[r²SCAN+D3(BJ)-ATM] Al3 As1 P2 (P2_1, no. 4), C substituting for P (site 2 of 2), site fraction 1/16 (remark: doubtful): ΔE_sub = 2.6 eV
[r²SCAN] (10-10)-oriented Ir1 Mn5 surface (P-62m, no. 189), 3.8 Å thick film (remark: doubtful: it includes the strain energy of another functional's geometry): E_surf = 1.6 J/m2
[r²SCAN] Co2 Ir2 Ru1, (0001) thin film, ca. 10 Å thick, in the ordered crystal's own setting, outermost Ir sites occupied by Ag (remark: doubtful): WF = 4.6 eV
[LAK] Pb3 Se1 Sn3 Te5 (P2/m, no. 10), Al substituting for Pb (next to 6 Te), site fraction 1/6 (remark: doubtful: it includes the strain energy of another functional's geometry): ΔE_sub = 1.3 eV
[HSE] La2 O6 W1 (P2_1/c, no. 14), neutral O monovacancy (site 1 of 3), 36-atom simulation cell: maximum host-atom displacement = 0.320 Å
[optB88-vdW] Al1 Pt3 (I4/mcm, no. 140): D(E) averaged from about 0.4 eV below to about 0.4 eV above EF = 0.503 states/eV per atom
[PBEsol+DMFT] L21 TiCo2Al, Sc substituting for Ti, site fraction 1/8: largest persistent d-electron local moment in the paramagnet = 0.334 μB, maximum equal-time d-shell moment = 1.582 μB
[rVV10] Hf1 Pt1 Se3 Te1 (Cm, no. 8): formation energy = -0.7 eV/atom
[HSE] As2 S1 Te2, Sb substituting for Te (site 1 of 2) in a sheet, site fraction 1/12 (remark: doubtful): WF = 5.3 eV
[r²SCAN+D3(BJ)] NbW4S10 (Cm), sheet, 2 layers: cleaving energy = 0.5 J/m2
[HSE06+D3(BJ)] In2Bi2Se5 (P-3m1), neutral In-on-Se antisite (next to 3 Bi and 3 In), 36-atom cell: theoretical E_LUMO − E_HOMO = 0.000 eV
[vdW-DF2] rock-salt strontium oxide, Ag substituting for Sr, site fraction 1/16 (remark: doubtful): total spin magnetic moment of the cell = 0.998 μB, largest on-site spin moment = 0.172 μB
[HSEsol] (010)-oriented Ag3 Br1 I2 surface (Imm2, no. 44), 13.5 Å thick film: CBM depth below vacuum = 4.1 eV
[BEEF-vdW] Co1 Ga1 U1 (P-62m, no. 189), Hg substituting for Ga, 16.7% Hg-doped: D(E) averaged from about 0.4 eV below to about 0.4 eV above EF = 1.462 states/eV per atom, spin polarisation near the Fermi level = 47.66 %, total spin magnetic moment of the cell = 9.102 μB, largest on-site spin moment = 1.765 μB
[SCAN+rVV10] (100)-oriented Ba1 O3 Pt1 Sr1 surface (C2/m, no. 12), 19.4 Å thick film: ionization energy = 2.3 eV
[TM] SnGe (P63/mmc), (0001) surface, 14.1 Å film, hydrogen-capped: WF = 4.4 eV
[GGA-PBEsol] Bi5 La3 Ti1 (P6_3/mcm, no. 193), Sc substituting for La, site fraction 1/12: ΔE_sub = 1.3 eV
[SevenNet-l3i5 (machine-learned potential)] (101)-oriented B1 Co5 Si2 surface (I4/mcm, no. 140), 3.8 Å thick film: E_surf = 2.0 J/m2
[LDA] (100)-oriented K2 Na1 O4 Sb1 surface (I-4, no. 82), 9.2 Å thick film: ionization energy = 6.0 eV
[HSE] Au4 Rh1 (I4/m, no. 87): D(E) averaged from about 0.2 eV below to about 0.2 eV above EF = 0.348 states/eV per atom
[PBEsol+DMFT] Al2 Co1 Fe1 (P4/mmm, no. 123), (001) biaxial strain, ε∥ = +2.25%: largest persistent d-electron local moment in the paramagnet = 0.526 μB, maximum equal-time d-shell moment = 1.698 μB
[GGA-PBEsol] (001)-oriented Ga1 La2 Te1 surface (Cmcm, no. 63), 13.1 Å thick film: E_surf = 0.9 J/m2
[GGA-PBEsol] Ag1 Cu2 La8 (C2/m, no. 12): lowest optical-branch frequency at the BZ center (negative for an imaginary mode) = 24.12 1/cm
[revM06] CaMgS2O8 (P-3m1), Cu substituting for Mg, 1 in 6 (remark: doubtful): theoretical largest eigenvalue gap in the neighborhood of the Fermi level = 6.691 eV
[BLYP] Se1 Si2, neutral Se-on-Si antisite (next to 2 Se and 2 Si) in a sheet, selenium-rich, 24 atoms/cell (remark: doubtful: it includes the strain energy of another functional's geometry): defect formation energy = 1.7 eV
[mBEEF] (110)-oriented Nb1 Ta8 surface (I4/mmm, no. 139), 20.9 Å thick film: WF = 4.8 eV
[GGA-PBEsol] Ge1 Pb1 Se4 Sr1 (Ama2, no. 40): formation energy = -0.9 eV/atom
[rev-vdW-DF2] LaYRu4 (F-43m), neutral Ru-on-Y antisite, 24-atom cell, from the pure elements (remark: doubtful: it includes the strain energy of another functional's geometry): defect formation energy = 3.5 eV
[LDA] Pb6 S2 Se1 Te3 (C2, no. 5), neutral S monovacancy (site 2 of 2), vs. pure elements, 36 atoms/cell (remark: doubtful: it includes the strain energy of another functional's geometry): defect formation energy = 2.4 eV
[PET-OMAD-S+D3(BJ) (machine-learned potential)] ordered AlP0.2Sb0.8 (R3m, no. 160): lowest optical-branch frequency at the BZ center (negative for an imaginary mode) = 36.50 1/cm
[HSE] P1 Rh4 Si1 (R-3m, no. 166), C substituting for P, site fraction 1/4: D(E) averaged from about 0.4 eV below to about 0.4 eV above EF = 0.344 states/eV per atom
[mBEEF] Ag1 Au1 Hg2 S2 (P-1, no. 2) (remark: doubtful: it relaxed to a cell whose proportions differ from the given one's by over 8%): volume per atom = 28 Å³ per atom